Calculated properties

[r2SCAN meta-GGA] monoclinic Ge3Si3N8 (Pm), Sb_Ge (site 2 of 3), 1 out of 6: total spin moment ms of the cell = 1 Bohr magnetons, maximum site-projected spin moment = 0.211 Bohr magnetons
[revPBE] spinel Si3N4, neutral V_N, calculated in a cell of 28 atoms (remark: doubtful): total spin moment ms of the cell = 0.334 Bohr magnetons, maximum site-projected spin moment = 0.034 Bohr magnetons
[RPBE] rhombohedral HgZnSe2 (mercury zinc selenide) (R3m), Au_Hg, 1 out of 7 (remark: doubtful): total spin moment ms of the cell = 0.000 Bohr magnetons, maximum site-projected spin moment = 0.000 Bohr magnetons
[DFT (PBEsol)] tetragonal BiSi2NbO8 (I-4m2), F_O (2-fold site), 1 out of 24: total spin moment ms of the cell = 1.001 Bohr magnetons, maximum site-projected spin moment = 0.324 Bohr magnetons
[DFT (PBE)] Zr4Co4BiSb3 (P-43m), neutral Zr-on-Co antisite, 24-atom cell (remark: doubtful): total spin moment ms of the cell = 5.003 Bohr magnetons
[r2SCAN meta-GGA] monoclinic SnGe2N4 (P2_1/m), neutral V_Ge (site 1 of 2), calculated in a cell of 28 atoms: total spin moment ms of the cell = 4 Bohr magnetons, maximum site-projected spin moment = 0.658 Bohr magnetons
[DFT (PBEsol)] orthorhombic ZnGaAlO4 (zinc gallium aluminum oxide) (Imma), Li_Zn, 1 out of 4: total spin moment ms of the cell = 0.981 Bohr magnetons, maximum site-projected spin moment = 0.102 Bohr magnetons
[PBE+D3(BJ)] hexagonal Na2Sr2CS (P-6), As_S (site 2 of 3), 1 out of 6 (remark: doubtful): total spin moment ms of the cell = 1 Bohr magnetons
[r2SCAN meta-GGA] tetragonal WSiO4 (I-4m2), Al_W, 1 out of 4: total spin moment ms of the cell = 1 Bohr magnetons, maximum site-projected spin moment = 0.304 Bohr magnetons
[r2SCAN meta-GGA] rhombohedral Mg2SnGeO6 (R3), neutral V_Sn, calculated in a cell of 40 atoms: total spin moment ms of the cell = 4 Bohr magnetons, maximum site-projected spin moment = 0.587 Bohr magnetons
[DFT (PBE)] monoclinic Mg4SeTe3 (Cm), neutral Cu_i, calculated in a cell of 32 atoms (remark: doubtful: the moment doesn't fit the electron count, so bands are partly filled on this k-mesh): total spin moment ms of the cell = 0.778 Bohr magnetons, maximum site-projected spin moment = 0.118 Bohr magnetons
[r2SCAN meta-GGA] zincblende TiC, B_C, 1 out of 16: total spin moment ms of the cell = 0.995 Bohr magnetons, maximum site-projected spin moment = 0.210 Bohr magnetons